First-principles data

Sc5SiSe4S [C2/m]
functional: r2SCAN
cell length a: 12.09 Å
unit cell dimension b: 5.449 Å
unit-cell parameter c: 7.607 Å
volumetric mass density: 4.190 g/cc
mean nearest-neighbour distance: 2.656 Å
lattice parameter β (conventional cell): 108.2 deg

W2Fe3Si [P63/mmc], spins up-up-down
functional: PBEsol
mean nearest-neighbour distance: 2.442 Å

FePd5Sb [P4/mmm], -2.25% uniaxial strain along [110]
functional: mBEEF
net spin moment: 0.00 Bohr magnetons per atom

NiMn6As2 [#189]
functional: SevenNet-l3i5 (machine-learned potential)
modulus of rigidity (Hill average): 48.87 GPa
Hill-averaged Young's modulus: 132.4 GPa
elastic constant C11: 245.4 GPa
elastic constant C12: 164.3 GPa
elastic constant C13: 106.8 GPa
elastic constant C33: 172.7 GPa

AgLaSrSe3 [#12], +0.75% biaxial strain in the (010) plane
functional: HSE06
calculated electronic band gap: 1.74 eV

Pb6Sr2RaAs6 [#162]
functional: PBEsol
E_form: -0.38 eV/atom

CdPb3SSe3 [Immm], Imm2 order with 42% unlike pairs
functional: HSE06
calculated electronic band gap: 0.71 eV

Al4Ag2PtCo [#99]
functional: RPA@PBEsol
remark: doubtful: it includes the strain energy of another functional's geometry
E_form: -0.38 eV/atom

MoNi9Bi2 [P4/mmm]
functional: PBEsol
electronic density of states near the Fermi level (within about 0.4 eV): 0.993 states/eV per atom

MgSnSe2 [P4/nmm]
functional: HSE06
calculated electronic band gap: 0.52 eV

AlNi3U2 [#194], +1.6% uniaxial strain along [11-20]
functional: r2SCAN
electronic density of states near the Fermi level (within about 0.4 eV): 1.156 states/eV per atom
spin polarisation in the vicinity of the Fermi level: 14.97 %
maximum site-projected spin moment: 1.323 μ_B

Ni4ZrHf2Sb4 [#121]
functional: MACE-MPA-0 (machine-learned potential)
bulk modulus: 118 GPa

ordered Cd0.2Zn0.8O [#71]
functional: PBEsol
mean atomic volume: 10.5 Å³/atom

ordered TlAlSe1.5Te0.5 [#6]
functional: SevenNet-l3i5+D3(BJ) (machine-learned potential)
lowest ω_opt(Γ) (< 0 if imaginary): 28.48 cm⁻¹

ordered Ag2Se0.5S0.5 [#166]
functional: HSE06
calculated electronic band gap: 0.00 eV

ordered ScHf2.5Zr0.5N4 [#139], -2% biaxial strain in the (110) plane
functional: r2SCAN
electronic density of states near the Fermi level (within about 0.4 eV): 0.269 states/eV per atom
energy difference ΔE with respect to the unstrained lattice: 20.46 meV/atom
mean in-plane stress (negative in compression): -14.70 GPa